crystal & space group & system & theory & remark & result \\
\hline
A15 Mo3Sn & #223 & - & GGA-PBEsol & not checked against measurements & product ρλ of resistivity and mean free path (constant mean free path) 9.78 ×10⁻¹⁶ Ω m² \\
Re3B & #63 & geometry optimized at the r²SCAN level, axis convention a < c < b & r²SCAN & - & product ρλ of resistivity and mean free path (constant mean free path, along a) 7.23 ×10⁻¹⁶ Ω m²; product ρλ of resistivity and mean free path (constant mean free path, along b) 15.9 ×10⁻¹⁶ Ω m²; product ρλ of resistivity and mean free path (constant mean free path, along c) 8.30 ×10⁻¹⁶ Ω m²; product ρλ of resistivity and mean free path (constant mean free path, from the conductivity's mean over directions) 9.33 ×10⁻¹⁶ Ω m² \\
PdSn & Pnma & r2SCAN structure, axes b < a < c & GGA-PBEsol & - & product ρλ of resistivity and mean free path (constant mean free path, along a) 15.6 ×10⁻¹⁶ Ω m²; product ρλ of resistivity and mean free path (constant mean free path, along b) 15.3 ×10⁻¹⁶ Ω m²; product ρλ of resistivity and mean free path (constant mean free path, along c) 20.6 ×10⁻¹⁶ Ω m²; product ρλ of resistivity and mean free path (constant mean free path, from the conductivity's mean over directions) 16.8 ×10⁻¹⁶ Ω m² \\
LuRh3B2 & #191 & DFT-r2SCAN optimised crystal structure & GGA-PBEsol & - & product ρλ of resistivity and mean free path (constant mean free path, along a) 32.0 ×10⁻¹⁶ Ω m²; product ρλ of resistivity and mean free path (constant mean free path, along c) 5.71 ×10⁻¹⁶ Ω m²; product ρλ of resistivity and mean free path (constant mean free path, from the conductivity's mean over directions) 12.6 ×10⁻¹⁶ Ω m² \\
hcp Os & - & DFT-r2SCAN optimised crystal structure & LAK & - & product ρλ of resistivity and mean free path (constant mean free path, along a) 6.82 ×10⁻¹⁶ Ω m²; product ρλ of resistivity and mean free path (constant mean free path, along c) 4.40 ×10⁻¹⁶ Ω m²; product ρλ of resistivity and mean free path (constant mean free path, from the conductivity's mean over directions) 5.76 ×10⁻¹⁶ Ω m² \\
YNb6Sn6 & #191 & DFT-r2SCAN optimised crystal structure & LAK & - & product ρλ of resistivity and mean free path (constant mean free path, along a) 46.2 ×10⁻¹⁶ Ω m²; product ρλ of resistivity and mean free path (constant mean free path, along c) 57.8 ×10⁻¹⁶ Ω m²; product ρλ of resistivity and mean free path (constant mean free path, from the conductivity's mean over directions) 49.5 ×10⁻¹⁶ Ω m² \\
ScPt2Si & Cmcm & r2SCAN structure, axes a < c < b & r²SCAN & - & product ρλ of resistivity and mean free path (constant mean free path, along a) 13.2 ×10⁻¹⁶ Ω m²; product ρλ of resistivity and mean free path (constant mean free path, along b) 33.8 ×10⁻¹⁶ Ω m²; product ρλ of resistivity and mean free path (constant mean free path, along c) 34.4 ×10⁻¹⁶ Ω m²; product ρλ of resistivity and mean free path (constant mean free path, from the conductivity's mean over directions) 22.3 ×10⁻¹⁶ Ω m² \\
LuAgSn & P-62m & r2SCAN structure & r²SCAN & - & product ρλ of resistivity and mean free path (constant mean free path, along a) 100 ×10⁻¹⁶ Ω m²; product ρλ of resistivity and mean free path (constant mean free path, along c) 45.6 ×10⁻¹⁶ Ω m²; product ρλ of resistivity and mean free path (constant mean free path, from the conductivity's mean over directions) 71.6 ×10⁻¹⁶ Ω m² \\
Sc3PbC & #221 & DFT-r2SCAN optimised crystal structure & GGA-PBEsol & - & product ρλ of resistivity and mean free path (constant mean free path) 20.3 ×10⁻¹⁶ Ω m² \\
SrPt2Cd4 & #136 & DFT-r2SCAN optimised crystal structure & r2SCAN + SOC & - & product ρλ of resistivity and mean free path (constant mean free path, along a) 19.5 ×10⁻¹⁶ Ω m²; product ρλ of resistivity and mean free path (constant mean free path, along c) 12.0 ×10⁻¹⁶ Ω m²; product ρλ of resistivity and mean free path (constant mean free path, from the conductivity's mean over directions) 16.1 ×10⁻¹⁶ Ω m² \\
LiIrSn4 & I4/mcm & r2SCAN structure & GGA-PBEsol & - & product ρλ of resistivity and mean free path (constant mean free path, along a) 61.4 ×10⁻¹⁶ Ω m²; product ρλ of resistivity and mean free path (constant mean free path, along c) 20.5 ×10⁻¹⁶ Ω m²; product ρλ of resistivity and mean free path (constant mean free path, from the conductivity's mean over directions) 36.9 ×10⁻¹⁶ Ω m² \\
Ta2PdSe6 & #12 & relaxed using the r2SCAN functional, b the shortest axis and a the longest & r2SCAN + SOC & without dispersion, so weakly bound layers or chains may lie too far apart & product ρλ of resistivity and mean free path (constant mean free path, from the conductivity's mean over directions) 90.8 ×10⁻¹⁶ Ω m² \\
Li2PtGa & #216 & DFT-r2SCAN optimised crystal structure & r²SCAN & - & product ρλ of resistivity and mean free path (constant mean free path) 8.61 ×10⁻¹⁶ Ω m² \\
dhcp La & P63/mmc & r2SCAN structure & r²SCAN & the structure isn't fully relaxed; the lattice has imaginary phonons at 295 K in one or more functionals & product ρλ of resistivity and mean free path (constant mean free path, along a) 13.2 ×10⁻¹⁶ Ω m²; product ρλ of resistivity and mean free path (constant mean free path, along c) 11.3 ×10⁻¹⁶ Ω m²; product ρλ of resistivity and mean free path (constant mean free path, from the conductivity's mean over directions) 12.5 ×10⁻¹⁶ Ω m² \\
C40 TaSi2 & #180 & - & r²SCAN & not checked against measurements & product ρλ of resistivity and mean free path (constant mean free path, along a) 19.3 ×10⁻¹⁶ Ω m²; product ρλ of resistivity and mean free path (constant mean free path, along c) 20.6 ×10⁻¹⁶ Ω m²; product ρλ of resistivity and mean free path (constant mean free path, averaged over directions) 19.7 ×10⁻¹⁶ Ω m² \\
KAu3Sn3 & #59 & r²SCAN geometry, a < b < c setting & r2SCAN + SOC & - & product ρλ of resistivity and mean free path (constant mean free path, along a) 18.3 ×10⁻¹⁶ Ω m²; product ρλ of resistivity and mean free path (constant mean free path, along b) 30.0 ×10⁻¹⁶ Ω m²; product ρλ of resistivity and mean free path (constant mean free path, along c) 19.8 ×10⁻¹⁶ Ω m²; product ρλ of resistivity and mean free path (constant mean free path, from the conductivity's mean over directions) 21.6 ×10⁻¹⁶ Ω m² \\